DD-PBE0 on HSE06 geometries run on diamond cubic Si in #227, V_{Si}-F_{i} associate, charge 0, spin 1/2, about Cs symmetry, nucleus: Si with 4 Si at 2.35 to 2.36 Å, 3.74 Å from the atom with the most spin, mean of 2 alike finished: spin-up minus spin-down electron count in the atom's Voronoi cell = 0.033 electrons